Relaxed structures from a DFT study of these cases:
- MoF6 adsorbed on a full inhibitor layer of butylphosphonic acid (bound by BuPO3H2 → PC4H10O3* + ½ H2; 5.9 per nm²) on bare Mo(110)
- the reaction MoF6 → MoF4* + F* + F* at a full inhibitor layer of butylphosphonic acid (bound by BuPO3H2 → PC4H10O3* + ½ H2; 5.9 per nm²) on bare Mo(110)
- the reaction [C4H9O3P]H* + MoF6 → [C4H9O3P]MoF5* + HF at a full inhibitor layer of butylphosphonic acid (bound by BuPO3H2 → PC4H10O3* + ½ H2; 5.9 per nm²) on bare Mo(110)
- the reaction MoF6 → MoF5* + F* at a full inhibitor layer of butylphosphonic acid (bound by BuPO3H2 → PC4H10O3* + ½ H2; 5.9 per nm²) on bare Mo(110)
- MoF6 adsorbed on a full inhibitor layer of butylphosphonic acid (bound by BuPO3H2 → PC4H10O3* + ½ H2; 5.9 per nm²), less one molecule per cell, on bare Mo(110)
- the reaction [C4H9O3P]H* + MoF6 → [C4H9O3P]MoF5* + HF at a full inhibitor layer of butylphosphonic acid (bound by BuPO3H2 → PC4H10O3* + ½ H2; 5.9 per nm²), less one molecule per cell, on bare Mo(110)
- the reaction MoF6 → MoF4* + F* + F* at a full inhibitor layer of butylphosphonic acid (bound by BuPO3H2 → PC4H10O3* + ½ H2; 5.9 per nm²), less one molecule per cell, on bare Mo(110)

They can include metastable forms and reference structures, such as a clean host or a free molecule. Learned potentials proposed many of the starting structures, and made any amorphous part.

A slab (C32F6H80Mo89O24P8), relaxed in r2SCAN+rVV10 with the first 44 atoms held:
239
Lattice="12.9631 0 0 -6.1003 11.8623 0 0 0 32.5" pbc="T T F"
Mo 6.482 0 6
Mo 9.15 0.539 6
Mo 11.819 1.078 6
Mo 1.525 1.618 6
Mo 4.194 2.157 6
Mo 6.863 2.696 6
Mo 9.532 3.235 6
Mo -0.762 3.774 6
Mo 1.906 4.314 6
Mo 4.575 4.853 6
Mo 7.244 5.392 6
Mo -3.05 5.931 6
Mo -0.381 6.47 6
Mo 2.288 7.01 6
Mo 4.957 7.549 6
Mo 7.625 8.088 6
Mo -2.669 8.627 6
Mo 0 9.166 6
Mo 2.669 9.706 6
Mo 5.338 10.245 6
Mo -4.957 10.784 6
Mo -2.288 11.323 6
Mo 0 0 8.223
Mo 2.669 0.539 8.223
Mo 5.338 1.078 8.223
Mo 8.007 1.618 8.223
Mo 10.676 2.157 8.223
Mo 0.381 2.696 8.223
Mo 3.05 3.235 8.223
Mo 5.719 3.774 8.223
Mo 8.388 4.314 8.223
Mo -1.906 4.853 8.223
Mo 0.763 5.392 8.223
Mo 3.431 5.931 8.223
Mo 6.1 6.47 8.223
Mo 8.769 7.01 8.223
Mo -1.525 7.549 8.223
Mo 1.144 8.088 8.223
Mo 3.813 8.627 8.223
Mo 6.482 9.166 8.223
Mo -3.813 9.706 8.223
Mo -1.144 10.245 8.223
Mo 1.525 10.784 8.223
Mo 4.194 11.323 8.223
Mo 6.869 2.71 10.436
Mo 1.897 4.31 10.439
Mo 2.29 7.008 10.445
Mo 7.6 8.089 10.417
Mo -2.671 8.604 10.421
Mo 5.328 10.243 10.435
Mo -4.958 10.788 10.444
Mo 9.146 0.537 10.471
Mo 11.819 1.094 10.472
Mo 1.539 1.607 10.451
Mo 4.208 2.16 10.478
Mo 9.553 3.249 10.476
Mo -0.757 3.761 10.499
Mo 4.588 4.862 10.47
Mo 7.24 5.395 10.462
Mo -3.031 5.935 10.475
Mo -0.388 6.462 10.488
Mo 4.941 7.558 10.455
Mo 0.004 9.149 10.46
Mo 2.654 9.714 10.451
Mo -2.291 11.329 10.454
Mo 0.385 11.861 10.454
Mo 8.028 1.66 12.51
Mo 8.781 7.061 12.514
Mo -3.903 9.652 12.55
Mo -1.122 10.188 12.464
Mo 5.309 1.133 12.594
Mo 0.467 2.659 12.627
Mo 3.023 3.197 12.581
Mo 8.369 4.333 12.598
Mo 3.402 5.925 12.571
Mo 1.147 8.134 12.58
Mo 3.782 8.665 12.62
Mo 6.5 9.139 12.573
Mo 4.167 11.318 12.573
Mo -6.093 11.86 12.574
Mo 2.774 0.432 12.68
Mo 5.802 3.844 12.687
Mo -1.82 4.795 12.694
Mo 0.795 5.433 12.657
Mo 6.063 6.529 12.675
Mo -1.55 7.522 12.748
Mo 10.619 2.126 12.753
Mo 1.465 10.8 12.759
F 5.934 5.226 14.319
O 8.611 5.827 14.338
O 7.71 0.455 14.409
O 5.812 2.562 14.44
O -3.689 10.801 14.407
O 10.207 0.596 14.536
O 4.195 0.755 14.543
O 6.336 8.135 14.522
O -1.43 9.044 14.473
O 10.999 3.303 14.562
O -1.873 6.17 14.584
O 1.051 9.378 14.592
O 0.449 2.696 14.815
O 3.376 3.135 14.831
O 3.863 8.537 14.827
O 6.893 11.543 14.778
H 3.59 4.547 14.894
O 3.444 5.581 14.884
O 0.917 5.677 14.906
P 4.512 2.149 15.165
H -2.896 8.379 15.25
P 9.73 6.255 15.308
H -1.081 11.534 15.285
P 8.902 0.707 15.351
H 1.371 1.694 15.428
P -0.261 9.485 15.388
H 5.935 10.67 15.429
P -4.683 11.39 15.418
P 5.243 8.565 15.514
P -0.832 3.067 15.575
H 2.889 7.935 15.589
H -0.197 5.064 15.8
P 2.158 5.887 15.752
O -3.429 7.745 15.787
O 1.853 0.935 15.917
O 8.847 2.145 15.94
O -0.552 10.928 15.899
O 5.483 10.001 16.055
O 2.315 7.332 16.239
H 2.513 10.437 16.312
O -0.634 4.383 16.398
H 11.431 0.972 16.462
H 7.998 9.344 16.523
H 8.157 2.483 16.59
H 9.927 4.332 16.653
H -0.367 7.512 16.694
C 2.823 11.407 16.715
C 9.507 5.322 16.808
H 4.936 6.58 16.792
C -4.607 10.325 16.844
H 5.826 1.5 16.932
C 11.903 1.857 16.882
C 4.864 2.02 16.904
H 1.87 3.858 16.92
H 8.425 5.181 16.851
C -0.176 8.564 16.93
C 5.303 7.587 17.004
H -3.532 10.202 17.021
H 3.875 11.289 16.985
H -0.028 1.568 17.109
H 5.088 3.039 17.225
C 2.233 4.848 17.205
H 6.369 7.474 17.221
H 0.872 8.61 17.227
H 3.624 0.358 17.497
H 3.296 4.744 17.452
F 7.373 3.259 17.643
H 0.95 11.806 17.731
C 3.882 1.354 17.865
H 2.946 1.919 17.9
H 3.535 8.42 17.926
H -2.1 8.839 17.9
H 6.613 10.982 17.933
H 10.198 2.554 18.032
H -1.896 6.236 17.99
C 2.02 11.799 17.958
C -2.959 5.998 18.087
C -1.045 9.059 18.09
C -5.294 10.781 18.123
C 11.26 2.338 18.178
H 0.439 5.586 18.175
H -3.487 6.946 18.204
C 4.579 8.241 18.191
H -0.957 10.147 18.176
H 8.38 0.951 18.278
C 1.485 5.387 18.426
H 5.022 9.224 18.378
H -1.223 3.274 18.47
F 7.184 5.873 18.495
H -4.845 11.718 18.467
H 1.927 6.341 18.732
H 7.353 8.781 18.848
H 1.996 9.821 18.79
F 5.035 4.291 18.941
H 10.972 0.375 19.007
H 9.001 4.414 19.145
C 2.299 10.826 19.098
H 5.365 0.628 19.24
C 7.793 9.718 19.21
C 4.448 1.224 19.273
C 11.435 1.324 19.301
H 1.107 3.444 19.258
H 4.293 6.39 19.251
H 3.381 10.765 19.254
H -0.461 1.11 19.424
Mo 6.885 4.262 19.376
C 9.802 5.157 19.354
H -0.739 7.334 19.355
C -0.615 8.42 19.411
H -4.109 9.502 19.376
H -2.306 4.501 19.514
C 4.635 7.406 19.464
H 4.732 2.208 19.649
C 1.541 4.398 19.585
H 0.458 8.587 19.552
H 2.589 4.195 19.831
H 5.671 7.3 19.794
H -2.962 11.467 19.893
C 3.444 0.598 20.23
H 2.544 1.216 20.303
F 7.579 2.806 20.261
H 2.744 8.051 20.323
H 0.536 11.212 20.299
H 6.075 10.345 20.369
C 1.621 11.198 20.406
H 9.795 2.038 20.534
H 8.718 6.656 20.492
H -2.445 8.789 20.524
C 7.135 10.127 20.519
C 10.854 1.795 20.626
H -0.255 5.09 20.588
C 9.556 5.968 20.614
C 3.802 7.99 20.596
C -1.371 8.965 20.613
H 8.028 0.328 20.741
H -1.221 10.04 20.716
C 0.801 4.911 20.811
H -2.518 6.552 20.86
H 4.128 9.001 20.857
H -5.361 11.025 20.93
H 11.372 2.69 20.982
F 6.437 5.093 21.053
H 3.856 0.496 21.236
H 1.229 5.855 21.157
H 1.865 10.48 21.192
H 7.208 9.335 21.267
H 10.958 1.028 21.396
H 9.335 5.322 21.466
H 3.884 7.372 21.491
H -1.035 8.493 21.538
H 0.851 4.2 21.637

A slab (C32H80Mo88O24P8), relaxed in r2SCAN+rVV10 with the first 44 atoms held:
232
Lattice="12.9631 0 0 -6.1003 11.8623 0 0 0 30" pbc="T T F"
Mo 6.482 0 6
Mo 9.15 0.539 6
Mo 11.819 1.078 6
Mo 1.525 1.618 6
Mo 4.194 2.157 6
Mo 6.863 2.696 6
Mo 9.532 3.235 6
Mo -0.762 3.774 6
Mo 1.906 4.314 6
Mo 4.575 4.853 6
Mo 7.244 5.392 6
Mo -3.05 5.931 6
Mo -0.381 6.47 6
Mo 2.288 7.01 6
Mo 4.957 7.549 6
Mo 7.625 8.088 6
Mo -2.669 8.627 6
Mo 0 9.166 6
Mo 2.669 9.706 6
Mo 5.338 10.245 6
Mo -4.957 10.784 6
Mo -2.288 11.323 6
Mo 0 0 8.223
Mo 2.669 0.539 8.223
Mo 5.338 1.078 8.223
Mo 8.007 1.618 8.223
Mo 10.676 2.157 8.223
Mo 0.381 2.696 8.223
Mo 3.05 3.235 8.223
Mo 5.719 3.774 8.223
Mo 8.388 4.314 8.223
Mo -1.906 4.853 8.223
Mo 0.763 5.392 8.223
Mo 3.431 5.931 8.223
Mo 6.1 6.47 8.223
Mo 8.769 7.01 8.223
Mo -1.525 7.549 8.223
Mo 1.144 8.088 8.223
Mo 3.813 8.627 8.223
Mo 6.482 9.166 8.223
Mo -3.813 9.706 8.223
Mo -1.144 10.245 8.223
Mo 1.525 10.784 8.223
Mo 4.194 11.323 8.223
Mo 4.571 4.848 10.437
Mo 7.235 5.374 10.448
Mo 7.614 8.095 10.419
Mo -2.671 8.617 10.429
Mo 5.338 10.25 10.443
Mo -2.282 11.332 10.435
Mo 9.149 0.541 10.51
Mo 11.818 1.091 10.475
Mo 1.529 1.621 10.458
Mo 4.204 2.169 10.457
Mo 6.869 2.688 10.456
Mo 9.533 3.235 10.464
Mo -0.743 3.77 10.47
Mo 1.904 4.315 10.475
Mo -3.039 5.931 10.456
Mo -0.38 6.468 10.471
Mo 2.29 7.002 10.455
Mo 4.94 7.543 10.471
Mo 0.004 9.15 10.465
Mo 2.668 9.718 10.475
Mo -4.962 10.791 10.45
Mo 0.39 11.856 10.453
Mo 8.789 7.067 12.489
Mo -1.135 10.209 12.487
Mo 2.742 0.492 12.567
Mo 5.288 1.068 12.616
Mo 8.056 1.612 12.605
Mo 3.088 3.171 12.604
Mo 5.799 3.81 12.626
Mo 8.335 4.338 12.618
Mo -1.895 4.884 12.574
Mo 3.451 5.903 12.644
Mo 6.007 6.499 12.573
Mo 1.137 8.115 12.593
Mo 3.78 8.658 12.619
Mo 6.548 9.14 12.571
Mo -3.901 9.694 12.575
Mo 6.838 11.843 12.637
Mo 10.67 2.242 12.688
Mo 0.431 2.685 12.656
Mo 0.772 5.442 12.668
Mo -1.58 7.562 12.72
Mo 1.443 10.773 12.75
Mo 4.244 11.329 12.651
O 8.436 5.838 14.294
O 6.352 7.898 14.412
O -3.489 11.035 14.363
O 7.795 0.23 14.492
O -1.507 9.006 14.494
O -2.022 5.91 14.622
O 0.987 9.281 14.615
O 5.178 1.208 14.805
O 5.984 3.671 14.776
O 3.384 5.58 14.842
O 4.16 11.63 14.78
O 0.454 2.686 14.863
O 10.893 2.724 14.876
O 0.846 5.7 14.934
O 3.958 8.558 14.887
O -5.91 11.602 14.889
O 3.555 3.119 15.001
H 3.55 4.156 14.979
P 5.045 2.626 15.34
P 9.58 6.084 15.296
H -2.955 8.186 15.327
P -0.323 9.399 15.407
P -4.486 11.513 15.435
H -0.634 11.638 15.439
P 8.975 0.167 15.483
H 1.601 1.787 15.497
P 5.359 8.383 15.477
H 6.09 10.473 15.54
H 9.711 2.153 15.628
P -0.799 2.876 15.713
P 2.146 5.896 15.701
H 2.901 7.92 15.656
H -0.317 4.955 15.793
O -3.455 7.547 15.89
O 2.072 1.043 15.982
O -0.555 10.819 16.015
O 5.84 9.71 16.143
O 9.066 1.581 16.161
O 2.311 7.333 16.268
O -0.751 4.287 16.403
H 9.576 4.064 16.519
H 5.015 6.297 16.536
H -4.602 9.433 16.521
H 2.259 9.987 16.502
H 8.056 4.914 16.559
H -0.483 7.354 16.56
C 9.137 5.045 16.692
H 11.79 0.803 16.756
H 1.876 3.843 16.848
C -4.297 10.432 16.839
C 5.451 7.246 16.864
C -0.302 8.382 16.891
C 2.665 10.925 16.882
H 6.527 7.071 16.993
H -3.215 10.399 17.008
C -0.829 1.772 17.126
C 5.303 2.614 17.117
H 6.349 2.296 17.226
C 2.215 4.835 17.155
H 0.731 8.401 17.235
H 3.702 10.708 17.167
H 0.214 1.641 17.432
H 5.272 3.66 17.448
H 3.278 4.74 17.403
H 4.404 0.714 17.592
H -2.266 8.569 17.797
H 3.347 2.079 17.854
H 6.876 10.985 17.918
H 0.831 11.529 17.854
C 4.382 1.744 17.964
H 10.262 2.38 18.011
H 3.773 7.966 18.019
H 0.4 5.489 18.111
C 9.437 5.546 18.101
C -1.222 8.761 18.055
C -5.024 10.834 18.119
C 1.893 11.434 18.097
H 9.178 6.607 18.186
C 4.835 7.752 18.169
C 11.3 2.24 18.318
H -2.453 5.466 18.303
H -1.132 9.833 18.266
H 8.35 0.57 18.374
C 1.444 5.317 18.378
H 5.31 8.697 18.45
H -4.627 11.787 18.485
H -1.298 3.21 18.671
H 1.848 6.277 18.716
H 7.73 8.811 18.799
H 7.581 4.811 18.889
H 4.559 5.788 19.008
H 1.83 9.465 18.955
H 11.016 0.252 19.079
H 1.139 3.334 19.138
H 8.914 3.693 19.063
C 8.648 4.752 19.138
H -0.922 6.895 19.075
C -4.865 9.767 19.194
C 4.987 6.753 19.31
C -0.851 7.962 19.303
C 2.071 10.484 19.279
C 4.775 1.763 19.436
H -3.799 9.623 19.392
C 11.347 1.227 19.457
H 5.806 1.408 19.54
C 1.502 4.3 19.512
H 6.053 6.569 19.493
H 0.203 8.146 19.543
H 3.131 10.46 19.564
H 12.386 1.089 19.776
H 4.77 2.798 19.802
H 2.547 4.139 19.805
H -2.287 11.743 19.917
H 2.82 1.298 20.249
H 0.157 10.862 20.218
C 3.842 0.911 20.286
H 6.305 10.241 20.318
H 9.437 1.719 20.358
H -0.374 4.846 20.449
H 3.248 7.406 20.427
H -2.749 7.984 20.351
C -1.709 8.27 20.52
C 7.377 10.108 20.489
C 1.218 10.856 20.482
C 10.488 1.635 20.645
C 8.872 5.245 20.559
C 4.316 7.233 20.589
C 0.679 4.725 20.72
H 8.526 6.276 20.675
H 9.934 5.226 20.82
H -1.692 9.336 20.764
H 4.752 8.176 20.928
H -5.204 11.039 20.916
H 1.47 11.854 20.85
H 10.8 2.607 21.039
H 1.028 5.683 21.115
H 7.502 9.322 21.237
H 4.153 0.883 21.332
H 8.339 4.63 21.286
H 1.352 10.152 21.306
H 4.419 6.507 21.398
H -1.356 7.723 21.398
H 10.554 0.908 21.456
H 0.734 3.989 21.525

A slab (C32H80Mo88O24P8), relaxed in r2SCAN+rVV10 with the first 44 atoms held:
232
Lattice="12.9631 0 0 -6.1003 11.8623 0 0 0 30" pbc="T T F"
Mo 6.482 0 6
Mo 9.15 0.539 6
Mo 11.819 1.078 6
Mo 1.525 1.618 6
Mo 4.194 2.157 6
Mo 6.863 2.696 6
Mo 9.532 3.235 6
Mo -0.762 3.774 6
Mo 1.906 4.314 6
Mo 4.575 4.853 6
Mo 7.244 5.392 6
Mo -3.05 5.931 6
Mo -0.381 6.47 6
Mo 2.288 7.01 6
Mo 4.957 7.549 6
Mo 7.625 8.088 6
Mo -2.669 8.627 6
Mo 0 9.166 6
Mo 2.669 9.706 6
Mo 5.338 10.245 6
Mo -4.957 10.784 6
Mo -2.288 11.323 6
Mo 0 0 8.223
Mo 2.669 0.539 8.223
Mo 5.338 1.078 8.223
Mo 8.007 1.618 8.223
Mo 10.676 2.157 8.223
Mo 0.381 2.696 8.223
Mo 3.05 3.235 8.223
Mo 5.719 3.774 8.223
Mo 8.388 4.314 8.223
Mo -1.906 4.853 8.223
Mo 0.763 5.392 8.223
Mo 3.431 5.931 8.223
Mo 6.1 6.47 8.223
Mo 8.769 7.01 8.223
Mo -1.525 7.549 8.223
Mo 1.144 8.088 8.223
Mo 3.813 8.627 8.223
Mo 6.482 9.166 8.223
Mo -3.813 9.706 8.223
Mo -1.144 10.245 8.223
Mo 1.525 10.784 8.223
Mo 4.194 11.323 8.223
Mo -0.76 3.761 10.449
Mo 4.563 4.865 10.423
Mo 7.24 5.38 10.431
Mo 7.632 8.095 10.433
Mo -2.654 8.624 10.449
Mo -4.958 10.796 10.447
Mo 6.478 0.004 10.463
Mo 9.165 0.532 10.466
Mo 11.814 1.074 10.475
Mo 1.524 1.607 10.456
Mo 4.191 2.142 10.452
Mo 6.873 2.699 10.457
Mo 9.531 3.231 10.458
Mo 1.894 4.31 10.469
Mo 9.917 5.912 10.459
Mo -0.382 6.486 10.471
Mo 2.286 7.021 10.455
Mo 4.947 7.553 10.455
Mo 0.003 9.175 10.51
Mo 2.665 9.721 10.471
Mo 5.338 10.241 10.459
Mo -2.282 11.32 10.459
Mo 5.739 3.828 12.502
Mo 8.783 6.97 12.477
Mo 2.72 0.58 12.604
Mo 5.27 1.102 12.637
Mo 8.016 1.649 12.562
Mo 0.411 2.645 12.642
Mo 2.98 3.272 12.572
Mo -1.912 4.865 12.576
Mo 0.73 5.404 12.602
Mo 3.496 5.911 12.595
Mo 6.016 6.457 12.58
Mo 1.204 8.102 12.65
Mo 6.563 9.12 12.557
Mo -3.849 9.709 12.58
Mo -1.081 10.257 12.621
Mo 6.873 11.788 12.632
Mo 10.703 2.188 12.661
Mo 8.347 4.316 12.715
Mo -1.601 7.535 12.733
Mo 3.776 8.605 12.667
Mo 1.51 10.871 12.704
Mo 4.228 11.301 12.664
O 5.425 2.593 14.33
O 6.43 7.824 14.359
O 3.286 4.733 14.465
O 8.424 5.74 14.476
O -1.305 8.868 14.457
O 7.942 2.664 14.595
O -2.049 6.084 14.59
O -3.793 9.891 14.698
O 0.445 2.292 14.812
O 0.84 5.266 14.833
O 4.037 8.484 14.821
O 4.252 11.258 14.79
O 10.854 2.295 14.858
O 1.105 8.296 14.897
O 1.735 11.257 14.897
O 2.457 0.567 15.037
H 1.766 1.301 15.006
O 7.089 11.355 15.071
P 6.596 2.839 15.301
H 7.016 4.944 15.315
H -3.669 8.403 15.323
P 9.6 6.179 15.377
P 5.392 8.214 15.443
P -4.424 11.072 15.419
P 2.223 5.171 15.48
P -0.203 8.773 15.528
P -0.823 2.529 15.642
H -0.224 4.597 15.583
H 2.096 7.315 15.627
H 9.652 1.638 15.731
H 6.2 10.242 15.705
H 0.609 10.733 15.666
P 3.047 11.434 15.683
O 6.542 4.299 15.894
O -3.665 7.61 15.934
O 2.532 6.555 16.133
O -0.775 3.99 16.194
O -0.069 10.178 16.202
O 9.187 1.001 16.346
H 4.96 6.05 16.268
O 5.947 9.434 16.255
H 1.982 3.07 16.543
H 6.566 0.822 16.551
H 9.421 4.174 16.608
H -0.602 6.691 16.553
H 5.111 1.776 16.697
C 6.206 1.833 16.736
C 5.424 6.941 16.69
H 6.49 6.723 16.804
H 2.689 9.399 16.844
H 11.843 0.538 16.896
C 2.362 4.041 16.872
C 9.659 5.207 16.887
C -0.707 7.725 16.89
H 3.443 3.917 17.015
H -1.774 7.912 17.026
H -2.935 10.359 16.98
C -0.788 1.548 17.144
C 3.07 10.379 17.14
C -3.986 10.65 17.117
H -2.255 5.194 17.18
H -4.53 9.725 17.332
H 0.272 1.478 17.407
H 4.13 10.242 17.372
H 7.754 5.541 17.866
H 3.79 7.607 17.939
H 2.425 0.736 17.996
H 10.339 2.234 18.047
H 0.621 4.62 17.993
C 6.652 2.359 18.097
C 8.817 5.685 18.071
C 4.829 7.29 18.051
H 1.068 7.674 18.133
H 7.73 2.209 18.214
H 6.474 3.437 18.151
C 1.692 4.496 18.167
H 8.969 6.759 18.219
C 0.013 7.957 18.216
H 1.26 10.95 18.174
C 11.392 2.125 18.321
C -4.072 11.617 18.285
C 2.337 10.928 18.365
H 8.747 0.1 18.545
H 2.082 5.478 18.455
H 5.377 8.134 18.484
H -0.012 9.023 18.466
H -1.202 3.129 18.554
H 4.346 5.259 18.554
H -5.113 11.763 18.585
H 4.821 1.77 19.042
H 1.536 2.521 18.995
C 4.891 6.098 18.999
H 5.93 5.764 19.087
H -0.589 6.092 19.102
H 6.117 0.609 19.237
C 5.897 1.681 19.235
H 8.936 3.881 19.239
H -2.224 10.994 19.182
H 11.202 0.219 19.298
C 1.906 3.504 19.303
C 9.196 4.938 19.347
C -0.652 7.161 19.335
H -1.722 7.404 19.351
H 2.33 9.063 19.447
H 2.984 3.382 19.478
H 10.285 4.97 19.465
C -3.276 11.086 19.476
C 11.494 1.243 19.561
C 2.613 10.106 19.62
H -3.619 10.07 19.704
H 3.693 10.096 19.813
H -0.422 1.192 19.884
H 3.288 6.736 20.307
H 9.579 1.782 20.41
H 0.14 4.03 20.443
C 4.33 6.41 20.377
H 3.057 1.113 20.515
H 7.45 5.462 20.535
C 6.223 2.288 20.591
H 5.951 3.347 20.616
C 1.217 3.918 20.595
C 8.54 5.508 20.596
C 2.702 0.099 20.714
C 10.63 1.748 20.707
H 8.818 6.556 20.739
H 1.026 7.229 20.708
C -0.048 7.431 20.704
H 0.794 10.653 20.664
H 7.293 2.222 20.807
C 1.874 10.648 20.835
H 4.891 7.217 20.856
H 1.662 0.172 21.041
H 10.919 2.761 21.002
H 1.6 4.875 20.957
H 4.363 5.54 21.037
H -0.184 8.476 20.992
H 2.175 11.677 21.048
H 5.69 1.784 21.399
H 1.367 3.177 21.383
H 8.841 4.957 21.489
H -0.505 6.807 21.475
H -2.815 11.56 21.544
H 10.709 1.106 21.587
H 2.066 10.05 21.728

A slab (C32F6H80Mo89O24P8), relaxed in r2SCAN+rVV10 with the first 44 atoms held:
239
Lattice="12.9631 0 0 -6.1003 11.8623 0 0 0 32.5" pbc="T T F"
Mo 6.482 0 6
Mo 9.15 0.539 6
Mo 11.819 1.078 6
Mo 1.525 1.618 6
Mo 4.194 2.157 6
Mo 6.863 2.696 6
Mo 9.532 3.235 6
Mo -0.762 3.774 6
Mo 1.906 4.314 6
Mo 4.575 4.853 6
Mo 7.244 5.392 6
Mo -3.05 5.931 6
Mo -0.381 6.47 6
Mo 2.288 7.01 6
Mo 4.957 7.549 6
Mo 7.625 8.088 6
Mo -2.669 8.627 6
Mo 0 9.166 6
Mo 2.669 9.706 6
Mo 5.338 10.245 6
Mo -4.957 10.784 6
Mo -2.288 11.323 6
Mo 0 0 8.223
Mo 2.669 0.539 8.223
Mo 5.338 1.078 8.223
Mo 8.007 1.618 8.223
Mo 10.676 2.157 8.223
Mo 0.381 2.696 8.223
Mo 3.05 3.235 8.223
Mo 5.719 3.774 8.223
Mo 8.388 4.314 8.223
Mo -1.906 4.853 8.223
Mo 0.763 5.392 8.223
Mo 3.431 5.931 8.223
Mo 6.1 6.47 8.223
Mo 8.769 7.01 8.223
Mo -1.525 7.549 8.223
Mo 1.144 8.088 8.223
Mo 3.813 8.627 8.223
Mo 6.482 9.166 8.223
Mo -3.813 9.706 8.223
Mo -1.144 10.245 8.223
Mo 1.525 10.784 8.223
Mo 4.194 11.323 8.223
Mo 11.819 1.077 10.449
Mo -0.756 3.766 10.436
Mo 4.542 4.844 10.447
Mo 7.242 5.37 10.427
Mo 2.279 7.003 10.448
Mo 4.946 7.543 10.433
Mo 7.634 8.105 10.435
Mo -2.659 8.637 10.447
Mo 2.652 9.728 10.428
Mo 5.354 10.254 10.435
Mo 6.484 0.011 10.489
Mo 9.163 0.545 10.473
Mo 1.533 1.61 10.464
Mo 4.199 2.144 10.476
Mo 6.872 2.7 10.483
Mo 9.523 3.231 10.474
Mo 1.91 4.318 10.49
Mo -3.042 5.924 10.451
Mo -0.384 6.486 10.451
Mo -0.013 9.162 10.482
Mo -4.957 10.786 10.453
Mo -2.283 11.319 10.456
Mo 5.73 3.8 12.539
Mo 6.051 6.422 12.513
Mo 8.806 6.999 12.469
Mo 3.805 8.641 12.493
Mo 2.661 0.556 12.563
Mo 5.305 1.096 12.638
Mo 10.719 2.178 12.647
Mo 0.373 2.647 12.62
Mo -1.9 4.877 12.557
Mo 0.733 5.42 12.593
Mo 1.147 8.101 12.609
Mo 6.542 9.091 12.582
Mo -3.846 9.739 12.639
Mo -1.119 10.246 12.619
Mo 1.47 10.831 12.625
Mo 4.238 11.292 12.603
Mo 8.059 1.599 12.679
Mo 3.002 3.285 12.699
Mo 8.386 4.304 12.714
Mo 3.489 5.945 12.712
Mo -1.578 7.55 12.749
Mo 6.878 11.788 12.669
F 2.973 1.66 14.377
O 8.531 5.872 14.426
O 3.876 7.647 14.417
O 6.372 7.666 14.38
O 5.595 2.618 14.453
O 8.084 2.983 14.515
O 3.211 4.706 14.519
O -1.951 6.073 14.536
O -1.319 8.909 14.496
O 7.812 0.013 14.568
O 0.424 2.369 14.733
O 4.104 11.207 14.739
O 10.872 2.323 14.804
O 0.775 5.273 14.765
O 1.116 8.336 14.785
O -4.008 9.833 14.769
O 6.932 11.366 14.837
H 7.183 5.252 15.126
P 6.76 3.132 15.311
P 5.127 7.889 15.278
H 4.805 10.118 15.294
P 9.72 6.23 15.359
H -3.514 8.472 15.381
H 2.387 0.787 15.505
H -0.325 4.652 15.538
P 2.109 5.147 15.508
P -0.155 8.832 15.507
H 9.842 1.757 15.639
P -0.8 2.569 15.606
O 6.556 4.661 15.622
H 2.04 7.287 15.561
P -4.898 10.747 15.623
P 2.876 11.676 15.554
O 5.155 9.317 15.85
O -3.417 7.647 15.95
O 2.391 6.541 16.139
O 0.13 10.239 16.071
H -0.529 11 16.063
O 2.093 0.111 16.203
O -0.831 4.027 16.157
O 9.305 1.15 16.266
F 4.826 0.389 16.373
H 4.854 5.892 16.517
H -0.618 6.742 16.515
H 1.808 3.1 16.646
H 9.552 4.199 16.556
H 2.348 9.61 16.644
H 7.268 8.854 16.696
C 5.207 6.892 16.763
H 11.821 0.594 16.857
H 6.739 1.355 16.863
C 6.875 2.431 16.944
C 2.163 4.088 16.936
C 9.701 5.242 16.851
C -0.32 7.714 16.915
H 6.273 6.787 16.986
F -2.371 10.109 17.035
C 2.727 10.579 16.964
C -0.78 1.592 17.108
H 3.233 3.963 17.129
C 7.697 9.777 17.085
H 7.911 2.604 17.244
H -2.245 5.291 17.24
H 0.73 7.588 17.199
H 3.778 10.42 17.223
H 0.274 1.487 17.386
H -4.273 9.495 17.436
H 4.902 2.804 17.728
H 7.701 5.455 17.663
H 3.442 7.676 17.753
Mo -2.544 11.778 17.865
F 3.141 1.721 17.976
H 10.357 2.378 17.962
C 5.936 3.007 18.001
H 0.399 4.789 17.958
C 8.731 5.673 17.954
C 4.483 7.456 17.988
H -2.157 8.069 18.006
H 5.831 10.357 17.998
H 0.967 11.314 18.017
H 6.05 4.094 18.058
H 8.801 6.753 18.112
C 1.456 4.638 18.179
C -1.082 8.091 18.182
C 2.019 11.109 18.208
C 11.389 2.199 18.271
H 4.942 8.4 18.287
C 6.891 10.31 18.258
H 1.866 5.624 18.415
H 8.587 0.19 18.511
H -1.152 3.173 18.533
H -0.831 9.113 18.47
H -5.752 11.316 18.518
H 4.118 5.506 18.81
F -1.148 11.297 19.049
H 9.006 3.866 19.085
H -0.965 6.127 19.065
C 4.542 6.462 19.14
H 1.598 9.185 19.063
H 11.006 0.307 19.215
H 1.239 2.728 19.158
H 6.798 8.387 19.239
H 6.266 1.294 19.257
C 9.061 4.946 19.254
C -0.741 7.164 19.339
C 2.137 10.098 19.344
C 6.249 2.38 19.359
C 1.596 3.733 19.398
H 5.591 6.256 19.38
F -3.706 11.559 19.365
C 11.386 1.295 19.497
H 10.104 5.152 19.52
H 0.338 7.191 19.53
C 7.103 9.413 19.477
H 3.188 9.804 19.452
H 2.657 3.615 19.635
H 7.263 2.675 19.655
H -4.787 9.376 19.69
H -0.546 1.14 19.833
H 7.121 5.035 20.216
H 2.764 7.153 20.172
H 4.28 2.321 20.254
H 9.495 1.928 20.353
H -0.218 4.357 20.42
C 8.153 5.331 20.411
C 3.816 6.942 20.387
H -2.578 7.506 20.436
C 5.26 2.757 20.453
H 5.136 3.841 20.53
H 5.294 10.017 20.524
C 10.547 1.849 20.64
C 0.854 4.267 20.615
H 8.165 6.411 20.58
C -1.498 7.545 20.602
H 0.557 10.888 20.597
C 6.367 9.911 20.712
C 1.611 10.622 20.673
H 4.261 7.862 20.774
H 10.886 2.844 20.937
H 1.218 5.256 20.903
H -1.253 8.565 20.906
H 6.748 10.888 21.014
H 2.163 11.514 20.981
H 3.851 6.193 21.181
H 8.465 4.843 21.337
H 5.594 2.39 21.425
H -1.263 6.875 21.433
H 10.602 1.202 21.518
H 0.98 3.602 21.472
H 1.72 9.874 21.462
H 6.492 9.227 21.553
